Q: What does PBE0-D3(BJ)//ωB97X-D3(BJ) give for the homogeneous gas reaction in which SiCl(CH3)3 and BH3 swap ligands to yield SiH(CH3)3 and BH2Cl (remark: not checked against measurements)?
A: The reaction enthalpy at 298 K is 12.3 kJ/mol.

Q: What does LAK on r2SCAN geometries give for an In atom (bonded to 5 O; 3.71 Å from the defect) at an O vacancy holding one H (charge -1; as H on metal; the missing O was bonded to 2 In and 1 Zn; nearest metals Ga at 1.1 Å, Zn at 1.8 Å, Zn at 2.0 Å, In at 3.3 Å and Zn at 3.4 Å) in amorphous In-Ga-Zn-O (In:Ga:Zn = 3:1:1) (remark: such values missed their lab check, which had only other elements; a learned potential made the glass; it may ionize in a larger cell; metals trap two of the electrons, and in HSE06 such forms are almost never as stable as charge +1)?
A: The quadrupole coupling C_Q of ¹¹⁵In is -335 MHz.

Task: estimate the LAK on r2SCAN geometries result for an In atom (neighbours O at 2.10, 2.12 and 2.17 Å; nearest metal Zn at 2.98 Å; 1.53 Å from the defect) with the most spin in its sphere at an O vacancy (charge +1; the missing O was bonded to 2 In and 1 Ga; nearest metals In at 1.5 Å, Ga at 2.6 Å, In at 2.7 Å, Zn at 3.2 Å and In at 4.7 Å) in amorphous In-Ga-Zn-O (In:Ga:Zn = 4:1:1) (remark: not checked against measurements; a learned potential made the glass; the isotropic part lacks core polarization; this form is never the stable one in HSE06).
Answer: isotropic ¹¹⁵In hyperfine coupling 6452 MHz, principal ¹¹⁵In hyperfine value (smallest in size) 6341 MHz, principal ¹¹⁵In hyperfine value (middle in size) 6343 MHz and principal ¹¹⁵In hyperfine value (largest in size) 6672 MHz

Q: What does r2SCAN with a full core hole give for an O atom (neighbours In at 2.08 Å (which has 6 O), In at 2.12 Å (5 O), In at 2.17 Å (5 O)) in amorphous In-Ga-Zn-O (In:Ga:Zn = 10:1:1) (no defects, quench #4, broadening = 1 eV, energy calibrated to expt. ZnO peak) (remark: such values missed their lab check; a learned potential made the glass)?
A: The onset of the O K-edge absorption (where the cross-section reaches 0.25 Mb) is 530.87 eV, the centroid of the O K-edge absorption (over 528 to 548 eV) is 538.38 eV, the peak energy of the O K-edge absorption (1st of 5 peaks) is 532.5 eV, the peak energy of the O K-edge absorption (2nd of 5 peaks) is 536.7 eV, the peak energy of the O K-edge absorption (3rd of 5 peaks) is 539.4 eV and the peak energy of the O K-edge absorption (4th of 5 peaks) is 542.1 eV.